- IrMgSr2O6 in No. 87, element: Ir: PBEsol+U+V mean Hubbard parameter U from linear-response calculations 4.51 eV, metal–ligand Hubbard ⟨V⟩ (LR) 1.20 eV, fraction of d character at the top of the valence band in PBEsol+U+V 23 %